Calculations on Ca3CeTh2P6 (#12) with r2SCAN+rVV10 yield an average electron effective mass of 8.30 m_e. Calculations on C16H16O3 (P-1) with r2SCAN+rVV10 yield a bulk modulus B_0 of 11 GPa. With r2SCAN+U, we obtain for ZnNiF6 (#148) a ⟨V_Bader⟩(Zn) of 8.2 Å^3, a ⟨V_Bader⟩(Ni) of 6.1 Å^3 and a ⟨V_Bader⟩(F) of 12.4 Å^3. Calculations on LaPd8Pt4 (#139) with r2SCAN yield an unscreened plasma energy of the conduction electrons of 3.89 eV, an unscreened plasma energy (minimum over polarisation directions) of 3.32 eV, an energy of the lowest plasmon mode of 8.35 eV, a plasmonic FOM (−Re ε/Im ε) at 633 nm of 0.39, a total solar absorptance of an opaque surface of 32 % and a visible light transmittance of a 10 nm film of 24 %. Calculations on Zn2Al5 (#15) with r2SCAN yield a ħω_p of 9.40 eV, an RMS Fermi velocity of 12.4 ×10⁵ m/s, a ρλ of 7.40 ×10⁻¹⁶ Ω m², a minimum plasma frequency of 9.06 eV, a Drude plasma energy (maximum over directions) of 9.77 eV and a ρλ product along the best axis of 7.07 ×10⁻¹⁶ Ω m². With r2SCAN, we obtain for Co3NiRh4 (#139) a mean Bader charge on cobalt atoms of 0.40 e, a mean Bader charge on nickel atoms of 0.13 e and a mean Bader charge on rhodium atoms of -0.33 e. With r2SCAN+rVV10, we obtain for Mn3Te2Se4 (#156) a ΔE_f of -0.58 eV atom⁻¹. With r2SCAN, we obtain for YIn (Pnma) a mean Bader charge on yttrium atoms of 1.41 e and a mean Bader charge on indium atoms of -1.41 e.